{"compound": "TiSe", "space_group": "P-6m2", "system": "on the lattice of TiS", "method": "r2SCAN+rVV10", "density of states N(E) averaged over approximately EF ± 0.2 eV [states/eV per atom]": 0.159, "mean Fermi velocity ⟨vF⟩ [10⁵ m/s]": 2.561}
{"compound": "InTaSe4", "space_group": "P2/c", "system": "under uniaxial strain of +1% in the [100] direction", "method": "MS2", "calculated energy band gap [eV]": 0.00}
{"compound": "wurtzite cadmium(II) selenide", "space_group": "P6_3mc", "method": "MS-B86bl", "calculated smallest direct gap [eV]": 0.903, "experiment": "band gap 1.7 eV (bulk)"}
{"compound": "BAl4As4Sb", "space_group": "I-4m2", "method": "PET-MAD-S 1.6 (machine-learned potential)", "lowest ω_opt(Γ) (< 0 if imaginary) [1/cm]": 62.88}
{"compound": "LiBaSb", "space_group": "P63/mmc", "method": "PBEsol", "lowest ω_opt(Γ) (< 0 if imaginary) [1/cm]": 65.37}
{"compound": "YIn2GaN4", "space_group": "Pm", "method": "r2SCAN", "remark": "without LO-TO splitting", "maximum zone-center phonon frequency (no LO-TO splitting) [1/cm]": 644}
{"compound": "MoCr8", "space_group": "I4/mmm", "method": "r2SCAN", "remark": "without LO-TO splitting", "maximum zone-center phonon frequency (no LO-TO splitting) [1/cm]": 373}
{"compound": "Pb2SnS2Te", "space_group": "P-3m1", "method": "r2SCAN-L", "E_f [eV/atom]": -0.52}
{"compound": "PbZnSe2", "space_group": "Cm", "method": "PBEsol", "lowest ω_opt(Γ) (< 0 if imaginary) [1/cm]": 30.37, "mean high-frequency relative permittivity": 9.257, "isotropically averaged refractive index n(λ → ∞)": 3.042}
{"compound": "Nb2Pt3", "space_group": "I4/mmm", "system": "in the unit cell of Hf2Pt3", "method": "HSE06", "calculated energy band gap [eV]": 0.00}
{"compound": "SnGe3O6", "space_group": "R3", "system": "at 1.5 GPa", "method": "r2SCAN+rVV10", "unit cell dimension a [Å]": 5.018, "c lattice constant [Å]": 18.75, "calculated density [g/cc]": 5.270, "mean distance to the closest neighbouring atom [Å]": 1.928, "shortest bond length from Ge to its first coordination sphere [Å]": 1.898, "longest Ge–neighbour distance in the first coordination sphere [Å]": 1.972}
{"compound": "rock-salt indium mononitride", "system": "[110], [001] shear strain component = +6.75%", "method": "HSE06", "calculated energy band gap [eV]": 0.81, "experiment": "unstrained InN (P63mc): band gap 0.7 eV (approximate)"}
{"compound": "In2Al2P3As", "space_group": "P3m1", "method": "PBEsol", "remark": "doubtful", "static dielectric constant": 12.3}
{"compound": "Sc2InN3", "space_group": "Pmmm", "method": "r2SCAN", "E_f [eV/atom]": -1.42}
{"compound": "CdZn4Te5", "space_group": "R3m", "method": "vdW-DF-cx", "orientationally averaged effective hole mass (harmonic average) [m₀]": 0.220}
{"compound": "Cs4Cu4TeSe3", "space_group": "Cm", "method": "MACE-MPA-0 (machine-learned potential)", "S-wave velocity of the polycrystalline material [km/s]": 1.093, "elastic Debye temperature θD [K]": 107.3}
{"compound": "Ag2PtCu2Al3", "space_group": "Cmm2", "system": "in the unit cell of Ir2PtCu2Al3", "method": "r2SCAN", "calculated energy band gap [eV]": 0.00}
{"compound": "Sr3Ti2ZrO9", "space_group": "P-3m1", "method": "r2SCAN+D3(BJ)-ATM", "mean high-frequency relative permittivity": 5.059, "isotropically averaged refractive index n(λ → ∞)": 2.249, "birefringence n∥ − n⊥ relative to the optic axis": -0.003}
{"compound": "Ta3Nb2CN4", "space_group": "P-6m2", "method": "PBEsol", "remark": "without LO-TO splitting", "maximum zone-center phonon frequency (no LO-TO splitting) [1/cm]": 683}
{"compound": "Cs2TlVSe4", "space_group": "I-42m", "system": "-2.25% uniaxial strain along [110]", "method": "HSE06", "lowest ω_opt(Γ) (< 0 if imaginary) [1/cm]": 29.30}
{"compound": "InAl7N8", "space_group": "P3m1", "method": "HSE06", "calculated energy band gap [eV]": 2.61}
{"compound": "orthorhombic copper metagermanate", "method": "LDA", "remark": "not the ground state", "net magnetization [μB/atom]": 0.00}
{"compound": "Hf5In", "space_group": "P4/mmm", "method": "r2SCAN+SOC", "density of states N(E) averaged over approximately EF ± 0.2 eV [states/eV per atom]": 1.030}
{"compound": "WMoSi2C4", "space_group": "P3m1", "method": "HISS", "calculated energy band gap [eV]": 0.00}